Simulation summary

| crystal | system | theory | remark | result |
|---|---|---|---|---|
| bare Mo(110) | reaction aniline → NHPh* + H* (by N-H scission), 1.12 nm² cell | RPBE//r²SCAN+rVV10 | not checked against measurements | annealed-surface reaction energy, separated reactants to adsorbed products -1.50 eV |
| (101) face of α-cristobalite (SiO2) bearing 4.9 single silanols (≡Si–OH) per square nanometre | reaction O-SiHMe2* + H → O-SiMe2* + H2 (hydrogen abstraction by a radical; following O-H* + SiH2Me2 → O-SiHMe2* + H2; the grafted Si is bonded to one O of the surface), 1.63 nm² cell | RPBE//r²SCAN+rVV10 | not checked against measurements | ΔE from infinitely separated reactants to infinitely separated products -0.64 eV; reaction energy from isolated reactants to adsorbed products (before desorption) -0.63 eV; desorption energy of the gas-phase product 0.00 eV |